Computed values

| Formula | Case | Functional | Remark | Result |
|---|---|---|---|---|
| reaction RuO(EtCp)* → RuO* + (EtCp)* on Ru(10-11) | - | RPBE//rev-vdW-DF2 | DFT didn't follow the whole path | activation energy from the adsorbed reactant 1.85 eV |
| reaction Mo(cyclo[CCHCHCHCHCH])* → Mo* + cyclo[CCHCHCHCHCH]* on Mo/Si-terminated tetragonal MoSi2(110) | - | RPBE//rev-vdW-DF2 | DFT didn't follow the whole path | activation energy from the adsorbed reactant 1.81 eV |
| *MoO$_{2}$Cl$_{2}$ → *MoOCl$_{2}$ + *O on CO*-precovered Mo(110), 7.1 CO* nm⁻² | lateral cell area: 1.12 nm² | rev-vdW-DF2 | this method missed its lab check on clean surfaces' barriers; it may split as it lands | activation energy from the adsorbed reactant 0.42 eV |
| reaction Ru(chd)(CO)3* → Ru(CO)3* + chd* on Al-terminated RuAl(100) precovered with 14.9 Al per nm² | 1.61 nm² cell, chd: 1,3-cyclohexadiene | optB88-vdW//rev-vdW-DF2 | the same calculation in rev-vdW-DF2 missed its lab check on clean surfaces' barriers; the surface itself rearranges; the layer is metastable; DFT didn't follow the whole path | activation energy from the adsorbed reactant 0.35 eV |
| the reaction HCOOH* → COOH* + H* on Ir(111) precovered with 1.2 (EtCp) per nm² | 1.61 nm² cell | r2SCAN+rVV10//rev-vdW-DF2 | the same calculation in rev-vdW-DF2 missed its lab check on clean surfaces' barriers | activation energy from the adsorbed reactant 0.58 eV; reverse activation energy relative to the separately adsorbed products 1.50 eV |
| the reaction Si3H8* → SiH3SiH2SiH2* + H* on Co/Si-terminated CoSi(100) precovered with 0.6 iPr-dad per nm² | 1.56 nm² cell, iPr-dad: 1,4-diisopropyl-1,4-diazabutadiene | RPBE//rev-vdW-DF2 | an adsorbate has partly split; an adsorbed state may be short-lived; it may split as it lands | activation energy from the adsorbed reactant 0.06 eV |
| reaction Rh(MeCp)(chd)* → Rh(cyclo[C(CH2)CHCHCHCH])(chd)* + H* on Rh(211) precovered with 11.2 H per nm² | 1.78 nm² cell, chd: 1,3-cyclohexadiene | rev-vdW-DF2 | this method missed its lab check on clean surfaces' barriers; an adsorbate's ring lies on the surface, and has nearly left its metal; the saddle has no imaginary mode on a rigid slab | activation energy from the adsorbed reactant 0.71 eV |
| SiBr$_{2}$Cl$_{2}$* → SiBr$_{2}$Cl* + Cl* on Si-terminated HfSi(210) (b < c < a) | - | RPBE//rev-vdW-DF2 | the saddle is mainly another motion than the bond's breaking; the reactant is unbound in this method, so this means little | activation energy from the adsorbed reactant 0.39 eV |
| reaction Hf(NH2)Cp2Cl* → HfCp2(NH)Cl* + H* on Hf/N-terminated HfN(100) | - | r2SCAN+rVV10//rev-vdW-DF2 | the same calculation in rev-vdW-DF2 missed its lab check | activation energy from the adsorbed reactant 1.56 eV |
| the reaction ScCp2Cl* → ScCpCl* + (Cp)* on Al/Sc-terminated Al3Sc(111) precovered with 2.5 (Cp) per nm² | 2.03 nm² cell | rev-vdW-DF2 | this method missed its lab check on clean surfaces' barriers; an adsorbed state may be short-lived; the path may rise further; a lower path may have been missed; only an estimate, as no saddle converged; DFT didn't follow the whole path | activation energy from the adsorbed reactant 1.34 eV |
| AlH(CH$_{3}$)Cl* dissociation to AlHCl* + CH$_{3}$* on Ni$_{2}$Al$_{3}$(10$\bar{1}$1)-Al | - | rev-vdW-DF2 | this method missed its lab check | activation energy from the adsorbed reactant 0.85 eV; transition-state energy referenced to the vapour-phase reactant -1.44 eV |
| reaction Ni(Cp)* → Ni(cyclo[CCHCHCHCH])* + H* on Al-terminated NiAl(100) | - | r2SCAN+rVV10//rev-vdW-DF2 | the same calculation in rev-vdW-DF2 missed its lab check | activation energy from the adsorbed reactant 1.55 eV |